Calculated properties

## HfNbC2 (space group Pmmn), (010) surface, 4.6 Å film
DFT-PBE results
average nearest-neighbor distance: 2.189 Å
z_max − z_min of the slab's atomic positions: 2.309 Å
shortest interatomic distance d_min: 2.127 Å

## orthorhombic SiCO4 (space group C2221)
PBE+D3(BJ) results
calculated min. direct gap: 6.673 eV

## monoclinic ordered WTe1.5S0.5 (space group Cm), two-dimensional structure, 2 layers
DFT-r2SCAN results
remark: doubtful
E_vac − E_VBM: 4.92 eV

## rhombohedral ordered CdS0.5Se0.5 (space group R3m), (11-20)-oriented surface, 4.2 Å film
rev-vdW-DF2 results
calculated min. direct gap: 1.982 eV

## GeSb2STe3 (space group R3m), Bi substituting for Ge, 1 in 4
rVV10 results
substitution energy E_sub: 0.26 eV

## Li2Pt (space group P6/mmm), (11-20) surface, 6.3 Å film
DFT-r2SCAN results
density of states N(E) averaged over approximately EF ± 0.2 eV: 0.246 states/eV per atom

## orthorhombic LaB4C2 (space group Amm2), S_C, 1 in 8
DFT-PBE results
a: 3.935 Å
b-axis lattice constant: 6.976 Å
c-axis length: 5.741 Å
average distance from the dopant site to its 4 nearest neighbors: 2.583 Å
relative variation of the volume per atom: 13.41 %

## rhombohedral MgSiO3 (space group R3c)
DFT-PBEsol results
a: 4.845 Å
c-axis length: 12.43 Å
ρ_calc: 3.958 g cm⁻³
average nearest-neighbor distance: 1.812 Å
average distance d_avg from Si to the 6 nearest atoms: 1.811 Å
measured: MgSiO3 (phase not stated): density 3.18 g/cm³ (given as specific gravity)

## MgCl2 (space group P42/mnm), S substituting for Cl, under -1% of biaxial strain in the (001) plane, 1 in 16
DFT-PBEsol results
remark: doubtful: it includes the strain energy of another functional's geometry
substitution energy E_sub: 2.83 eV

## triclinic Na4TiO4 (space group P-1)
DFT-PBEsol results
calculated band gap: 3.37 eV

## monoclinic ordered Ge0.5Si0.5O2 (space group P2/c), (001)-oriented surface, 4.7 Å film
PET-OMAD-S (machine-learned potential) results
surface energy per unit area: 0.84 J/m²

## BiPTa2O4S4 (space group Cm)
PBE+D3(BJ) results
direction-averaged hole mass mh (harmonic mean): 1.338 mₑ

## rhombohedral ordered AlAs0.8Sb0.2 (space group R3m), Ge_Al (site 1 of 5), 1 in 20
DFT-PBEsol results
substitution energy E_sub: 1.42 eV

## tetragonal Na2HF (space group P4/mmm), (110)-oriented surface, 7.0 Å film
DFT-PBEsol results
E_vac − E_VBM: 4.45 eV

## monoclinic Sn2SiGe3 (space group Cm)
DFT-PBEsol results
enthalpy of formation: 0.07 eV/atom

## CdAgAsO4 (space group Cmcm)
MACE-MPA-0 (machine-learned potential) results
Hill-averaged shear modulus GH: 25.02 GPa
modulus of elasticity (Hill average): 68.63 GPa
highest Gamma-point phonon wavenumber of the calculated cell: 777.1 cm-1